First-principles data

monoclinic (P21/c) Hf0.75Zr0.25O2 with Gd on 6.25% of the cation sites and compensating vacancies on 1.56% of the O sites, stress-free, one quasi-random Hf23Zr7Gd2O63 cell; r2SCAN+rVV10; ⟨Z*⟩ of Gd 3.93 e; ⟨Z*⟩ of Hf 5.13 e; ⟨Z*⟩ of Zr 5.21 e; ⟨Z*⟩ of O -2.57 e